Simulation summary

MACE-MPA-0 (machine-learned potential) run on Hg2MgSTe2 [Imm2], +1% uniaxial strain along [100] (remark: without LO-TO splitting) finished: ω_max(Γ) = 264 1/cm
rigid-ion Morse (force field) run on tetragonal rutile SnO2, -1% uniaxial strain parallel to [001] finished: ΔE vs. the undeformed cell = 1.344 meV/atom, stress along the uniaxial loading direction (positive for tension) = -3.593 GPa
DFT-PBE run on GeGa2Te4 [I-4m2] finished: average DOS within approximately ±0.2 eV of the Fermi level = 0.611 states/eV per atom
PET-OMAD-S (machine-learned potential) run on Sc2InAlN4 [P4/mmm], using the Sc2GaAlN4 cell parameters finished: c44 = 126.0 GPa, ν (Hill average) = 0.245, longitudinal sound speed in the polycrystalline material = 8.759 km s⁻¹, transverse sound velocity v_t of the polycrystalline aggregate = 5.092 km s⁻¹, Debye temperature from elastic constants = 776.3 K
DFT (LDA) run on LiMg2Pt [Fm-3m], +2% (111) biaxial strain finished: volume = 16 A^3/atom
DFT-PBE run on ZrNb3C4 [R-3m], -3% (0001) biaxial strain finished: a-axis length = 3.110 Å, c = 32.09 Å, density ρ = 7.747 g cm⁻³, mean nearest-neighbour distance = 2.228 Å, distance from niobium to the closest atom in its first coordination shell = 2.215 Å, maximum distance from Nb to its first-shell neighbors = 2.224 Å
DFT-PBEsol run on CsSrF3 [R-3c] finished: volume = 21 A^3/atom
GW (G0W0 from PBE) run on KLaTi2O6 [Amm2] finished: calculated VBM–CBM gap = 3.5 eV
PET-OMAD-S (machine-learned potential) run on CsLiClI [R3m] (remark: without LO-TO splitting) finished: ω_max(Γ) = 245 1/cm
DFT (LDA) run on CsBaClBr2 [P4/mmm] finished: volume = 43 A^3/atom
PET-MAD-S 1.6 (machine-learned potential) run on NbSi2 [I4/mmm], on the lattice of MoSi2 finished: softest optical mode frequency at q = 0 (negative if unstable) = 328.1 1/cm
SCAN run on SrPbSn2O6 [I-42m], -1.5% uniaxial strain along [110] finished: calculated VBM–CBM gap = 1.9 eV